{"formula": "La8Pt2Se2TeS3", "sg": "#12", "xc": "DFT (PBEsol)", "electronic DOS in a window of about ±0.4 eV centered on the Fermi energy [states/eV per atom]": 0.657}
{"formula": "Ba2NiP2", "sg": "#139", "case": "pressurized to 3 GPa", "xc": "AM05", "electronic DOS in a window of about ±0.2 eV centered on the Fermi energy [states/eV per atom]": 0.931, "spin polarization near the Fermi level [%]": -8.41, "maximum atom-resolved spin moment [Bohr magnetons]": 0.313}
{"formula": "alpha-PbO2-type germanium dioxide", "sg": "#60", "case": "(010)-plane biaxial strain: -1%", "xc": "DFT (r2SCAN)", "strain energy [meV/atom]": 3.124, "average in-plane stress (tensile positive) [GPa]": -4.964}
{"formula": "MnFe", "sg": "#221", "xc": "MEAM (force field)", "energy relative to the CuPt-type phase [meV/atom]": -6.18}
{"formula": "CsIBr6", "sg": "P-1", "case": "started as P-1", "xc": "TM", "formation energy [eV atom⁻¹]": -0.77}
{"formula": "V2Ni3", "sg": "#63", "xc": "hybrid DFT (HSE06)", "net magnetic moment μ [μ_B/atom]": 0.72}
{"formula": "Pt2Zn4GaSi", "sg": "#174", "xc": "DFT (r2SCAN)", "formation energy [eV atom⁻¹]": -0.44}
{"formula": "SnZrO3", "sg": "#99", "case": "+1% [110] uniaxial strain, lateral dimensions fixed", "xc": "rSCAN", "electron effective mass [m₀]": 0.35}
{"formula": "CoIrPt4", "sg": "Cmmm", "xc": "DFT (PBEsol)", "net magnetic moment μ [μ_B/atom]": 0.51}
{"formula": "FePt3Cd2", "sg": "P4/mmm", "xc": "DFT (LDA)", "net magnetic moment μ [μ_B/atom]": 0.58}
{"formula": "AuInGeS4", "sg": "I-4", "xc": "DFT (PBEsol)", "remark": "doubtful", "elastic constant C44 [GPa]": -2.29}
{"formula": "Y2PdCu3Ga4", "sg": "#115", "xc": "DFT (r2SCAN)", "electronic DOS in a window of about ±0.2 eV centered on the Fermi energy [states/eV per atom]": 0.465}
{"formula": "RbZn4P3", "sg": "#166", "xc": "DFT (r2SCAN)", "electron effective mass [m₀]": 0.30}
{"formula": "Mn5Fe", "sg": "#65", "xc": "DFT (r2SCAN)", "remark": "doubtful: the run may have ended in a false, metastable or unconverged electronic or spin state", "spin polarization near the Fermi level [%]": -45.83, "G_H [GPa]": 49.81, "E_VRH [GPa]": 125.3, "maximum atom-resolved spin moment [Bohr magnetons]": 3.864}
{"formula": "Tl2GeSe3", "sg": "#2", "case": "(001)-plane biaxial strain: -0.75%", "xc": "DFT (r2SCAN)", "V/N [Å3/atom]": 30.1}
{"formula": "spinel ZnTi2O4", "case": "(111)-plane biaxial strain: -2%", "xc": "DFT (r2SCAN)", "cell parameter a [Å]": 8.415, "density ρ [g/cc]": 5.024, "average nearest-neighbor distance [Å]": 1.968, "shortest O–X distance (X in the first shell) [Å]": 1.936, "maximum distance from O to its first-shell neighbors [Å]": 2.040, "ε_zz (z normal to the (111) plane) [%]": 2.368}
{"formula": "germanium selenide", "sg": "#194", "case": "(10-10)-plane biaxial strain: -2.4%", "xc": "DFT (r2SCAN)", "length of lattice vector c [Å]": 6.882, "density ρ [g/cc]": 5.710, "average nearest-neighbor distance [Å]": 2.791, "shortest Se–X distance (X in the first shell) [Å]": 2.791, "maximum distance from Se to its first-shell neighbors [Å]": 2.848, "ε_zz (z normal to the (10-10) plane) [%]": 2.331, "experimental value": "unstrained GeSe (Pnma): density 5.6 g/cm³"}
{"formula": "Cd2Zn3S2Te3", "sg": "#160", "case": "+2% (0001) biaxial strain, out-of-plane dimension fixed", "xc": "hybrid DFT (HSE06)", "theoretical direct gap E_g,dir [eV]": 1.036, "strain energy [meV/atom]": 6.812, "average in-plane stress (tensile positive) [GPa]": 2.126}
{"formula": "Mg3S2Te", "sg": "#164", "case": "-3% [11-20] uniaxial strain", "xc": "CHGNet 0.3.0 (machine-learned potential)", "strain energy [meV/atom]": 3.391, "uniaxial stress σ (positive in tension) [GPa]": -1.709}
{"formula": "AlSn", "sg": "#187", "xc": "MACE-MPA-0 (machine-learned potential)", "V/N [Å3/atom]": 22.8}
{"formula": "BaVNiP2", "sg": "#119", "case": "(001)-plane biaxial strain: +2%", "xc": "MACE-MPA-0 (machine-learned potential)", "V/N [Å3/atom]": 20.0}
{"formula": "copper zinc germanium sulfide", "sg": "#40", "case": "(001)-plane biaxial strain: -3%", "xc": "hybrid DFT (HSE06)", "remark": "doubtful: the cell may not be fully relaxed", "theoretical E_gap [eV]": 1.54, "experimental value": "unstrained Cu2ZnGeS4 (orthorhombic, Pmn21): band gap 2.0 eV"}
{"formula": "Zr6CN5", "sg": "C2/m", "xc": "SevenNet-0 (machine-learned potential)", "V/N [Å3/atom]": 12.4}
{"formula": "BaGa6", "sg": "Cmcm", "xc": "DFT (r2SCAN)", "electronic DOS in a window of about ±0.4 eV centered on the Fermi energy [states/eV per atom]": 0.300}